DFT results

| Compound | Symmetry | Case | expt. | Theory | Remark | Result |
|---|---|---|---|---|---|---|
| cubic Cu₃AsS₄ (111) surface | P-43m | - | - | r2SCAN meta-GGA | on the S side of (111), next to S | energy of NH3's fragments side by side in r2SCAN 0.76 eV |
| orthorhombic BeB₂C₂ (010) surface | Pmmn | - | - | r2SCAN meta-GGA | - | ionization potential 3.70 eV |
| tetragonal CuAg₂PTe₄ | I-4 | - | - | r²SCAN+rVV10 | - | net moment 0.00 μB per atom |
| Dy3Au3P4 | I-43d | - | - | r2SCAN meta-GGA | - | volume 20.0 Å³ per atom |
| cubic Mn₂ZnTe₄ (100) surface | Fd-3m | - | - | RPBE | - | adsorption energy of H by RPBE 0.38 eV; adsorption energy of Cl by RPBE -0.12 eV; adsorption energy of H less that of Cl by RPBE 0.51 eV |
| rhombohedral antimony(III) azide (01-12) surface | R-3 | - | - | r²SCAN+rVV10 | - | surface energy 0.21 J/m² |
| cubic Fe₁₁Si₅ (110) surface | Pm-3m | - | - | r2SCAN meta-GGA | - | adsorption energy of H by r2SCAN -1.01 eV; adsorption energy of S by r2SCAN -2.47 eV; adsorption energy of H less that of S by r2SCAN 1.46 eV |
| monoclinic Cu₂B₂SeS₃ | C2 | - | - | TASK | - | calculated excess of the least direct gap over the band gap in TASK 0.00 eV |
| monoclinic sodium orthothioborate | C2/c | - | - | r²SCAN+rVV10 | - | bulk modulus 25 GPa |
| tetragonal AlMg₂AgTe₄ | I-42m | Li at the Mg position (Li_Mg) | - | the study of a defect (r²SCAN+rVV10, against HSE06's band edges, with one trapped carrier's self-interaction removed) | - | defect's formation energy in mid-gap, under the growth that favours it -0.01 eV |
| hexagonal MgSHI | P6₃mc | - | - | r²SCAN+rVV10 | - | net moment 0.00 μB per atom |
| tetragonal HgMgSi₂As₄ (101) surface | I-4 | - | - | r2SCAN meta-GGA | may be polar | surface energy 0.75 J/m² |
| trigonal Ga₁₂Au₇Ba₂ | P-3 | - | - | r2SCAN meta-GGA | - | density 9.80 g/cm³; energy above competing phases 37 meV/atom; cohesive energy 3.32 eV/atom; states at Fermi level 0.37 per eV per atom |
| chalcopyrite-type CuPN₂ | - | - | - | fully quasi-harmonic phonons in HSE06 (with r²SCAN's k-mesh correction) | - | mean linear thermal expansion at 300 K in the full quasi-harmonic approximation by HSE06 7.7 10⁻⁶/K |
| rhombohedral PbCdLi₆ | R-3m | - | - | r²SCAN+rVV10 | - | bulk modulus 26 GPa |
| orthorhombic TaHf₃N₂ | Cmcm | - | - | HSE06 hybrid DFT | - | calculated band gap 0.00 eV |
| hexagonal GaV₂C | P6₃/mmc | interstitial H atom (Hᵢ) | - | r2SCAN meta-GGA | - | binding energy of one added H atom -0.54 eV; volume that one added H atom takes up 1.3 Å³; change of the cell's net moment with one H atom added 0.00 μB |
| tetragonal Ti₅Ba₂O₉ (101) surface | P4/mmm | - | - | r2SCAN meta-GGA | - | surface energy 1.24 J/m² |
| HfSn7O16 | Immm | - | - | r²SCANh | - | calculated band gap 3.19 eV |
| LaRh3B | Pm-3m | - | - | r2SCAN meta-GGA | - | bulk modulus 175 GPa |
| monoclinic Zn₂K₂O₃ | P2₁/c | - | - | the study of doping limits (r²SCAN, against HSE06's band edges) | - | n-type doping limit below the conduction-band bottom -0.34 eV; p-type doping limit above the valence-band top 0.24 eV; lower doping limit -0.34 eV |
| rhombohedral Al₇Cu₂Ca₃ (02-21) surface | R-3m | - | - | r2SCAN meta-GGA | - | surface energy 1.05 J/m² |
| cubic TlGd₃O | Pm-3m | - | - | r²SCAN+rVV10 | - | largest atomic moment 7.04 μB; magnetisation 0.00 T; size of the spin polarisation at Fermi level 0.00 %; lead of parallel spins over the best other order -28 meV per magnetic atom |
| orthorhombic CuSr₂GeSi₂ | Fmmm | - | - | r2SCAN meta-GGA | - | energy of formation -0.57 eV per atom |
| rhombohedral InSc₂S | R-3m | - | - | r²SCAN+rVV10 | - | elongation of the equilibrium shape 1.26; flatness of the equilibrium shape 1; share of the equilibrium shape on its main form of face 91 %; mean surface energy of the equilibrium shape 1.04 J/m²; formation energy of a 5 nm particle -1.147 eV per atom; sphericity of the equilibrium shape 0.83 |
| orthorhombic Fe₄YGe₂ | Pnnm | - | - | r2SCAN meta-GGA | - | energy of the cheapest swap of two unlike atoms 1.52 eV |
| tetragonal dipalladium silicide (101) surface | I4/mmm | - | Pd2Si (P-62m): work function 5.1 eV (approximate mid-value of reported values) | r2SCAN meta-GGA | - | work function 4.41 eV |
| hexagonal KHgNO₃Cl₂ | P6₃/mmc | - | - | r²SCAN+rVV10 | - | density-of-states mass of the electrons 3.11 mₑ; density-of-states mass of the holes 29.48 mₑ; electrons' least distance to the next band, among the states near their edge 0.00 eV; electron mass in the lightest direction 1.45 mₑ; electron mass in the heaviest direction 8.58 mₑ; distance from the electrons' edge to the other spin's 0.00 eV |
| CaSn2O5 | Cmcm | - | - | HSE06 hybrid DFT | - | energy of formation -1.99 eV per atom |
| L12 CrPd3 | Pm-3m | - | - | r2SCAN meta-GGA | - | net moment 0.00 μB per atom |
| cubic BeHg₃Te₄ (100) surface | P-43m | - | - | HSE06, as a correction to r²SCAN+rVV10 | - | ionisation energy by HSE06 5.07 eV; electron affinity by HSE06 3.98 eV |
| Heusler AlTiCu₂ (110) surface | - | - | - | r2SCAN meta-GGA | on (110), with the saddle 0.32 eV below the gas | barrier to splitting gaseous NH3 in r2SCAN 0.00 eV |